DFT results

ZrN (Fm-3m), in compression along [111], other stresses relaxed
functional: PBEsol
remark: not checked against measurements
ideal compressive strength (first peak of the true stress): 53.9 GPa
engineering compressive strain at the peak stress: 20 %